{"compound": "Cu2MgSiTe4", "space_group": "I-42m", "method": "r2SCAN meta-GGA", "theoretical minimum direct band gap [eV]": 1.08, "theoretical E_gap with SO coupling [eV]": 0.87}
{"compound": "Gd2PdSb4", "space_group": "P-4m2", "method": "r2SCAN meta-GGA", "ΔHf [eV/atom]": -0.86}
{"compound": "Hf2Ge", "space_group": "I4/mcm", "method": "r2SCAN meta-GGA", "mass per unit volume [g/cm³]": 12.43, "energy relative to the most stable decomposition products [meV atom⁻¹]": -54, "E_coh [eV/atom]": 6.31, "DOS(EF) [per eV per atom]": 0.37}
{"compound": "Ag4Hg3Sn2Se9", "space_group": "P1", "method": "r2SCAN+rVV10", "ΔHf [eV/atom]": -0.25}
{"compound": "Sr3ZnNb2O9 (strontium zinc niobate)", "space_group": "P-3m1", "method": "a fit to the RPA's screening (on r2SCAN's bands)", "inverse screening length [Å⁻¹]": 1.42}
{"compound": "PdAlSn(111) surface", "space_group": "F-43m", "method": "r2SCAN meta-GGA", "surface formation energy [J/m²]": 0.99}
{"compound": "CaRh4Bi12", "space_group": "Im-3", "method": "r2SCAN meta-GGA", "shear modulus of elasticity [GPa]": 34, "Young's modulus [GPa]": 90}
{"compound": "HgCd4S5", "space_group": "I-4", "method": "HSE06+D3", "theoretical energy band gap [eV]": 1.82}